cubic CaVO3 (space group Pm-3m)
functional: PBEsol+SOC
theoretical Eg: 0.00 eV